With mBEEF, we obtain for MgHf3N4 (I4/mmm) (+1.5% uniaxial strain along [001]) an electronic DOS in a window of about ±0.2 eV centered on the Fermi energy of 0.189 states/eV per atom, a strain energy of 3.480 meV per atom and a uniaxial tensile stress (negative in compression) of 6.647 GPa.